First-principles data

1. MgZn4Se5 [R3m]: SevenNet-l3i5 (machine-learned potential) (remark: without LO-TO splitting) top optical phonon 301 cm⁻¹